Relaxed structures from a DFT study of the reaction Zr* + 2 B(CH3)3(g) → [2 B in Zr's place, with 2 CH3 adsorbed]* + Zr(CH3)4(g) at a top Zr atom (originally bonded to 6 O) on bare monoclinic ZrO2(-111)

They can include metastable forms and reference structures, such as a clean host or a free molecule. Learned potentials proposed many of the starting structures, and made any amorphous part.

A slab (B2C2H6O72Zr35), relaxed in r2SCAN+rVV10 with the first 36 atoms held:
117
Lattice="11.9703 0 0 -4.9808 11.1149 0 0 0 27.5" pbc="T T F"
O 8.003 3.232 6
O 2.352 6.937 6
O -3.298 10.642 6
O 10.682 0.442 6.446
O 5.031 4.147 6.446
O -0.619 7.852 6.446
O 4.436 0.532 6.537
O -1.214 4.237 6.537
O 5.106 7.942 6.537
O 8.232 0.659 6.926
Zr 9.528 2.347 6.899
O 2.582 4.364 6.926
Zr 3.877 6.052 6.899
O -3.069 8.069 6.926
Zr -1.773 9.757 6.899
O 1.8 2.027 7.142
O 8.12 5.732 7.142
O 2.47 9.437 7.142
Zr 3.832 2.599 7.155
Zr -1.819 6.304 7.155
Zr 4.501 10.009 7.155
Zr 6.307 0.128 7.431
Zr 0.589 0.353 7.428
Zr 0.657 3.833 7.431
Zr 6.909 4.058 7.428
Zr 6.976 7.538 7.431
Zr 1.258 7.763 7.428
O 5.876 2.143 7.948
O 0.226 5.848 7.948
O 6.546 9.553 7.948
O -0.562 2.257 8.149
O 5.758 5.962 8.149
O 0.108 9.667 8.149
O 8.593 3.098 8.498
O 2.943 6.803 8.498
O -2.708 10.508 8.498
O 3.766 2.995 9.131
O -1.875 6.658 9.137
O 4.435 10.352 9.14
O 6.689 0.199 9.504
O 1.043 3.912 9.515
O 7.375 7.613 9.517
O 0.266 0.316 9.718
O 6.564 4.021 9.743
O 0.914 7.728 9.73
Zr 5.556 2.075 10.045
Zr 6.197 9.475 10.033
O 4.243 0.477 10.144
Zr -0.094 5.773 10.059
O 4.932 7.875 10.196
Zr -0.313 2.288 10.29
O -1.373 4.153 10.257
Zr 6.06 5.997 10.319
Zr 0.41 9.704 10.295
O 9.724 1.695 10.492
Zr 8.612 3.557 10.536
Zr 2.959 7.32 10.52
Zr -2.665 11.01 10.458
O 4.116 5.433 10.627
O -1.553 9.137 10.647
Zr -2.852 7.52 10.748
Zr 8.418 0.155 10.784
Zr 2.787 3.899 10.755
O 1.76 1.919 11.091
O 8.148 5.56 11.122
O 2.474 9.309 11.081
O 7.304 1.983 11.24
O 1.661 5.707 11.285
O -3.998 9.423 11.289
O 4.468 2.895 11.64
O -1.106 6.625 11.646
O 5.27 10.384 11.644
O 6.156 6.586 12.323
O 0.461 10.352 12.274
O -0.424 2.425 12.401
O 2.608 0.01 12.594
O 3.379 7.348 12.635
O 9.227 3.441 12.71
O 8.113 0.062 12.899
O 2.346 3.798 12.921
O -3.137 7.522 12.864
O 0.899 7.695 13.14
Zr 1.553 1.766 13.169
B 10.441 2.744 13.344
O 6.632 3.908 13.278
Zr 7.788 5.585 13.388
Zr 2.188 9.286 13.375
Zr -3.587 9.524 13.354
Zr 2.171 5.895 13.514
Zr -1.041 7.316 13.543
Zr 7.757 2.095 13.599
Zr 4.572 3.312 13.575
Zr 5.284 10.666 13.603
O 0.381 0.22 13.889
O 9.856 1.543 13.935
O 5.763 1.595 13.903
Zr 5.135 7.257 13.941
O 6.52 8.935 13.852
Zr -0.442 11.039 13.886
O 4.152 5.272 14.055
O -1.696 9.189 14.237
O 3.27 1.776 14.329
O -2.134 5.639 14.337
O 4.081 9.196 14.33
O -0.901 3.537 14.395
B -0.973 4.868 14.415
O 0.158 5.67 14.387
O 6.724 6.347 14.814
O 1.018 10.048 14.786
C 2.626 6.983 15.546
C 7.882 2.66 15.781
H 2.01 7.826 15.877
H 8.797 3.197 16.05
H 3.619 7.148 15.995
H 2.252 6.095 16.088
H 7.028 3.198 16.205
H 7.935 1.686 16.295

A slab (B2C2H6O72Zr35), relaxed in r2SCAN+rVV10 with the first 36 atoms held:
117
Lattice="11.9703 0 0 -4.9808 11.1149 0 0 0 27.5" pbc="T T F"
O 8.003 3.232 6
O 2.352 6.937 6
O -3.298 10.642 6
O 10.682 0.442 6.446
O 5.031 4.147 6.446
O -0.619 7.852 6.446
O 4.436 0.532 6.537
O -1.214 4.237 6.537
O 5.106 7.942 6.537
O 8.232 0.659 6.926
Zr 9.528 2.347 6.899
O 2.582 4.364 6.926
Zr 3.877 6.052 6.899
O -3.069 8.069 6.926
Zr -1.773 9.757 6.899
O 1.8 2.027 7.142
O 8.12 5.732 7.142
O 2.47 9.437 7.142
Zr 3.832 2.599 7.155
Zr -1.819 6.304 7.155
Zr 4.501 10.009 7.155
Zr 6.307 0.128 7.431
Zr 0.589 0.353 7.428
Zr 0.657 3.833 7.431
Zr 6.909 4.058 7.428
Zr 6.976 7.538 7.431
Zr 1.258 7.763 7.428
O 5.876 2.143 7.948
O 0.226 5.848 7.948
O 6.546 9.553 7.948
O -0.562 2.257 8.149
O 5.758 5.962 8.149
O 0.108 9.667 8.149
O 8.593 3.098 8.498
O 2.943 6.803 8.498
O -2.708 10.508 8.498
O 3.759 2.973 9.131
O -1.875 6.641 9.136
O 4.445 10.379 9.143
O 6.688 0.182 9.499
O 1.037 3.911 9.518
O 7.366 7.636 9.507
O 0.253 0.32 9.726
O 0.926 7.72 9.741
O 6.55 4.021 9.753
Zr 6.203 9.484 10.033
Zr 5.558 2.067 10.055
Zr -0.112 5.772 10.055
O 4.249 0.478 10.182
O 4.931 7.883 10.21
Zr -0.313 2.299 10.308
O -1.37 4.152 10.31
Zr 6.062 6 10.293
Zr 0.409 9.7 10.289
Zr 2.974 7.322 10.527
Zr -2.665 10.996 10.454
O 9.751 1.721 10.6
Zr 8.586 3.584 10.58
O 4.094 5.439 10.606
O -1.561 9.141 10.586
Zr 2.813 3.871 10.738
Zr -2.85 7.531 10.745
Zr 8.422 0.162 10.795
O 8.133 5.615 11.05
O 1.761 1.894 11.089
O 2.481 9.314 11.082
O 7.287 1.954 11.212
O 1.643 5.682 11.307
O -3.993 9.418 11.293
O -1.069 6.677 11.639
O 4.503 2.944 11.656
O 5.256 10.355 11.656
O 6.113 6.466 12.314
O 0.429 10.232 12.29
O -0.291 2.532 12.535
O 3.304 7.326 12.649
O -2.35 11.08 12.599
O 8.753 3.66 12.676
O -3.164 7.481 12.845
O 8.113 0.061 12.913
O 2.392 3.752 12.883
Zr 1.617 1.702 13.183
Zr 2.177 9.281 13.347
Zr 7.845 5.518 13.37
Zr 2.032 5.795 13.392
O 0.926 7.653 13.409
Zr -3.578 9.482 13.368
Zr 7.702 2.127 13.61
B 10.78 2.59 13.619
Zr 4.526 3.323 13.635
O 6.463 3.93 13.63
Zr -1.079 7.17 13.601
Zr 5.251 10.601 13.613
O 9.896 1.534 13.786
O 5.696 1.557 13.766
O 6.496 8.911 13.808
O 0.373 0.193 13.876
Zr 5.182 7.186 13.919
Zr -0.44 10.982 13.909
O 3.896 5.378 14.27
O 0.185 5.502 14.261
O -1.719 9.124 14.253
O 3.258 1.754 14.39
O -2.173 5.619 14.369
O 4.039 9.105 14.36
O -1.032 3.435 14.642
O 6.726 6.351 14.804
O 1.048 10.071 14.794
B -0.977 4.823 14.978
C 7.885 2.226 15.841
H 8.754 2.819 16.146
H 8.057 1.2 16.201
H 7.003 2.606 16.366
C -0.9 5.082 16.552
H -0.825 6.147 16.799
H -0.03 4.587 16.994
H -1.788 4.698 17.061

A slab (B2C2H6O72Zr35), relaxed in r2SCAN+rVV10 with the first 36 atoms held:
117
Lattice="11.9703 0 0 -4.9808 11.1149 0 0 0 27.5" pbc="T T F"
O 8.003 3.232 6
O 2.352 6.937 6
O -3.298 10.642 6
O 10.682 0.442 6.446
O 5.031 4.147 6.446
O -0.619 7.852 6.446
O 4.436 0.532 6.537
O -1.214 4.237 6.537
O 5.106 7.942 6.537
O 8.232 0.659 6.926
Zr 9.528 2.347 6.899
O 2.582 4.364 6.926
Zr 3.877 6.052 6.899
O -3.069 8.069 6.926
Zr -1.773 9.757 6.899
O 1.8 2.027 7.142
O 8.12 5.732 7.142
O 2.47 9.437 7.142
Zr 3.832 2.599 7.155
Zr -1.819 6.304 7.155
Zr 4.501 10.009 7.155
Zr 6.307 0.128 7.431
Zr 0.589 0.353 7.428
Zr 0.657 3.833 7.431
Zr 6.909 4.058 7.428
Zr 6.976 7.538 7.431
Zr 1.258 7.763 7.428
O 5.876 2.143 7.948
O 0.226 5.848 7.948
O 6.546 9.553 7.948
O -0.562 2.257 8.149
O 5.758 5.962 8.149
O 0.108 9.667 8.149
O 8.593 3.098 8.498
O 2.943 6.803 8.498
O -2.708 10.508 8.498
O 3.762 2.929 9.142
O -1.868 6.659 9.125
O 4.445 10.375 9.14
O 6.692 0.201 9.508
O 1.045 3.915 9.515
O 7.354 7.632 9.503
O 0.24 0.328 9.733
O 0.914 7.714 9.729
O 6.56 4.004 9.752
Zr 5.55 2.064 10.049
Zr 6.209 9.485 10.039
Zr -0.117 5.775 10.061
O -1.412 4.176 10.185
O 4.933 7.879 10.227
O 4.264 0.472 10.255
Zr -0.298 2.325 10.311
Zr 6.06 5.995 10.298
Zr 0.395 9.692 10.284
Zr 2.97 7.315 10.5
Zr -2.683 11.005 10.49
Zr 8.609 3.62 10.565
O 4.09 5.43 10.576
O -1.571 9.144 10.556
O 9.764 1.731 10.695
Zr 2.815 3.852 10.748
Zr -2.852 7.544 10.726
Zr 8.444 0.117 10.777
O 8.117 5.616 11.04
O 1.764 1.874 11.111
O 2.449 9.3 11.075
O 7.281 1.936 11.297
O 1.662 5.693 11.282
O -4.008 9.417 11.272
O -1.09 6.689 11.642
O 4.59 2.981 11.66
O 5.227 10.319 11.665
O 6.056 6.408 12.343
O 0.373 10.051 12.34
O -0.137 3.021 12.35
O 3.228 7.332 12.64
O -2.387 11.026 12.643
O 8.701 3.646 12.677
O 2.509 3.756 12.845
O -3.228 7.494 12.788
O 8.121 0.026 12.863
Zr 1.514 1.758 13.282
Zr 7.626 2.088 13.392
Zr 7.787 5.52 13.439
Zr 2.065 5.787 13.367
Zr 2.082 9.199 13.396
Zr -3.629 9.457 13.356
O 0.206 0.19 13.643
B -0.023 3.713 13.566
O 0.057 5.09 13.647
O 5.702 1.481 13.723
Zr 4.508 3.278 13.652
Zr -1.212 7.01 13.65
Zr 5.173 10.587 13.652
O 0.911 7.474 13.833
O 6.494 3.83 13.875
Zr 5.134 7.179 13.94
O 6.433 8.913 13.88
Zr -0.529 10.909 13.907
O 3.886 5.376 14.294
O -1.78 9.067 14.273
O 3.293 1.716 14.372
O 3.967 9.08 14.368
O -2.453 5.777 14.469
O 9.337 1.319 14.583
O 0.413 2.915 14.581
O 1.011 10.075 14.817
O 6.63 6.354 14.855
B 9.768 1.719 15.829
H 9.768 3.893 15.999
H 8.155 3.251 16.167
H 6.055 10.947 16.171
C 9.204 3.054 16.426
C 10.775 0.801 16.62
H -0.256 1.347 16.748
H 9.289 3.124 17.511
H 10.393 0.588 17.622

A slab (B2C2H6O72Zr35), relaxed in r2SCAN+rVV10 with the first 36 atoms held:
117
Lattice="11.9703 0 0 -4.9808 11.1149 0 0 0 27.5" pbc="T T F"
O 8.003 3.232 6
O 2.352 6.937 6
O -3.298 10.642 6
O 10.682 0.442 6.446
O 5.031 4.147 6.446
O -0.619 7.852 6.446
O 4.436 0.532 6.537
O -1.214 4.237 6.537
O 5.106 7.942 6.537
O 8.232 0.659 6.926
Zr 9.528 2.347 6.899
O 2.582 4.364 6.926
Zr 3.877 6.052 6.899
O -3.069 8.069 6.926
Zr -1.773 9.757 6.899
O 1.8 2.027 7.142
O 8.12 5.732 7.142
O 2.47 9.437 7.142
Zr 3.832 2.599 7.155
Zr -1.819 6.304 7.155
Zr 4.501 10.009 7.155
Zr 6.307 0.128 7.431
Zr 0.589 0.353 7.428
Zr 0.657 3.833 7.431
Zr 6.909 4.058 7.428
Zr 6.976 7.538 7.431
Zr 1.258 7.763 7.428
O 5.876 2.143 7.948
O 0.226 5.848 7.948
O 6.546 9.553 7.948
O -0.562 2.257 8.149
O 5.758 5.962 8.149
O 0.108 9.667 8.149
O 8.593 3.098 8.498
O 2.943 6.803 8.498
O -2.708 10.508 8.498
O 3.771 2.987 9.129
O -1.879 6.651 9.139
O 4.438 10.356 9.142
O 6.688 0.198 9.505
O 1.044 3.918 9.514
O 7.375 7.611 9.519
O 0.261 0.312 9.725
O 6.565 4.021 9.74
O 0.92 7.725 9.733
Zr 6.202 9.479 10.039
Zr 5.562 2.07 10.053
Zr -0.115 5.776 10.052
O 4.24 0.484 10.156
O 4.932 7.878 10.198
Zr -0.309 2.294 10.301
O -1.377 4.155 10.251
Zr 6.069 5.989 10.308
Zr 0.402 9.704 10.289
O 9.729 1.699 10.51
Zr 8.613 3.559 10.544
Zr 2.975 7.332 10.521
Zr -2.671 11.005 10.463
O 4.108 5.439 10.63
O -1.563 9.141 10.617
Zr 2.803 3.878 10.729
Zr 8.424 0.161 10.784
Zr -2.849 7.524 10.762
O 1.758 1.912 11.091
O 8.16 5.553 11.123
O 2.468 9.312 11.078
O 7.304 1.986 11.235
O 1.649 5.702 11.294
O -3.997 9.413 11.296
O 4.491 2.925 11.649
O -1.08 6.656 11.645
O 5.256 10.365 11.658
O 6.159 6.559 12.296
O 0.433 10.321 12.271
O -0.414 2.489 12.396
O 2.589 0.006 12.605
O 9.182 3.492 12.741
O 3.33 7.334 12.655
O 8.093 0.061 12.893
O 2.368 3.788 12.864
O -3.151 7.5 12.863
Zr 1.514 1.763 13.178
O 0.925 7.687 13.302
Zr 2.17 9.309 13.345
B 10.457 2.803 13.385
O 6.603 3.919 13.354
Zr 7.887 5.545 13.415
Zr 2.045 5.813 13.378
Zr -3.579 9.509 13.369
Zr 7.741 2.095 13.607
Zr 4.547 3.343 13.598
Zr -1.061 7.203 13.601
Zr 5.253 10.649 13.622
O 0.353 0.208 13.873
O 9.843 1.532 13.852
O 5.712 1.61 13.858
Zr 5.195 7.231 13.885
O 6.507 8.929 13.854
Zr -0.462 11.031 13.887
O 3.951 5.362 14.226
O -1.707 9.164 14.238
O 3.239 1.812 14.325
O 0.22 5.599 14.308
O 4.037 9.131 14.349
O -2.155 5.646 14.383
O -0.938 3.481 14.463
O 6.728 6.318 14.792
O 1.022 10.088 14.775
B -0.958 4.8 14.949
C 7.852 2.471 15.815
H 8.778 2.972 16.112
H 7.888 1.46 16.255
H 7.007 2.989 16.278
C -0.879 4.949 16.537
H -0.004 4.42 16.928
H -0.8 5.992 16.863
H -1.759 4.525 17.027

A slab (B2C2H6O72Zr35), relaxed in r2SCAN+rVV10 with the first 36 atoms held:
117
Lattice="11.9703 0 0 -4.9808 11.1149 0 0 0 27.5" pbc="T T F"
O 8.003 3.232 6
O 2.352 6.937 6
O -3.298 10.642 6
O 10.682 0.442 6.446
O 5.031 4.147 6.446
O -0.619 7.852 6.446
O 4.436 0.532 6.537
O -1.214 4.237 6.537
O 5.106 7.942 6.537
O 8.232 0.659 6.926
Zr 9.528 2.347 6.899
O 2.582 4.364 6.926
Zr 3.877 6.052 6.899
O -3.069 8.069 6.926
Zr -1.773 9.757 6.899
O 1.8 2.027 7.142
O 8.12 5.732 7.142
O 2.47 9.437 7.142
Zr 3.832 2.599 7.155
Zr -1.819 6.304 7.155
Zr 4.501 10.009 7.155
Zr 6.307 0.128 7.431
Zr 0.589 0.353 7.428
Zr 0.657 3.833 7.431
Zr 6.909 4.058 7.428
Zr 6.976 7.538 7.431
Zr 1.258 7.763 7.428
O 5.876 2.143 7.948
O 0.226 5.848 7.948
O 6.546 9.553 7.948
O -0.562 2.257 8.149
O 5.758 5.962 8.149
O 0.108 9.667 8.149
O 8.593 3.098 8.498
O 2.943 6.803 8.498
O -2.708 10.508 8.498
O 3.795 2.967 9.137
O -1.873 6.641 9.143
O 4.433 10.322 9.139
O 6.691 0.187 9.495
O 1.031 3.936 9.526
O 7.354 7.629 9.516
O 0.249 0.308 9.737
O 0.9 7.696 9.728
O 6.572 4.013 9.755
Zr 5.561 2.058 10.06
Zr -0.128 5.762 10.072
Zr 6.205 9.499 10.06
O 4.264 0.48 10.215
O -1.399 4.163 10.315
Zr 6.047 5.996 10.296
O 4.934 7.874 10.287
Zr 0.397 9.69 10.272
Zr -0.277 2.289 10.355
O 9.696 1.716 10.547
Zr 8.603 3.561 10.537
Zr 2.957 7.293 10.5
Zr -2.684 11.04 10.503
O 4.088 5.436 10.582
O -1.559 9.142 10.592
Zr 8.445 0.125 10.744
Zr 2.805 3.829 10.736
Zr -2.842 7.568 10.726
O 1.862 1.912 11.028
O 8.136 5.621 11.062
O 2.423 9.259 11.075
O 7.283 1.92 11.288
O 1.637 5.684 11.326
O -4.01 9.423 11.289
O 4.619 2.995 11.694
O -1.092 6.64 11.711
O 5.254 10.386 11.683
O -0.3 2.389 12.333
O 0.379 10.196 12.299
O 6.059 6.348 12.383
O 8.531 3.665 12.692
O 3.283 7.31 12.667
O -2.466 11.073 12.659
O 2.463 3.752 12.834
O -3.231 7.507 12.79
O 3.087 11.108 12.791
Zr 1.281 1.829 13.342
Zr 7.917 5.541 13.261
Zr 2.059 9.238 13.349
Zr 2.049 5.734 13.4
Zr -3.649 9.496 13.372
Zr 7.743 1.952 13.485
O 0.892 7.54 13.585
Zr 4.418 3.233 13.669
Zr -1.184 7.078 13.691
Zr 5.137 10.695 13.706
O 5.768 1.578 13.803
Zr 5.043 7.284 13.838
O 6.416 8.805 13.842
O 0.217 0.101 13.933
Zr -0.541 10.977 13.879
O -1.761 9.08 14.246
O 3.329 1.716 14.349
O 6.499 4.022 14.309
O 3.888 5.361 14.305
O 3.946 9.113 14.347
O 0.245 5.286 14.383
O -2.485 5.784 14.43
O 9.293 1.26 14.51
O 0.979 10.09 14.782
O 0.791 3.022 14.871
O 6.514 6.225 15.008
B 0.038 4.113 15.145
B 6.231 4.928 15.349
H 10.138 3.482 16.048
C -0.967 4.082 16.351
H 5.117 3.547 16.713
H -1.335 5.055 16.67
C 5.745 4.444 16.753
H -0.517 3.559 17.198
H 5.207 5.218 17.3
H 6.62 4.168 17.352
